HSE06 on r2SCAN geometries predicts that Bi-doped 4H-SiC (P6₃mc, 1.3×10²¹ cm⁻³, 2.78% of C sites substituted) (periodic array of neutral dopants, site beside 4 Si (hexagonal), at the undoped r2SCAN lattice, site symmetry 3m, no spin-orbit coupling) (remark: not checked against measurements; another form is close in energy, and other methods may prefer it; dopant states pin the Fermi level, so the carrier count is an estimate; the valence band edge is ill-defined) has a calculated mean energy of the majority-spin Bi p level in the gap (above the valence band edge) of 0.050 eV, a calculated bottom of the majority-spin Bi p level in the gap (above the valence band edge) of -0.060 eV, a calculated top of the majority-spin Bi p level in the gap (above the valence band edge) of 0.090 eV, an occupancy of the majority-spin Bi p level in the band gap of 100 % and a share on Bi of the majority-spin Bi p level in the gap of 27 %.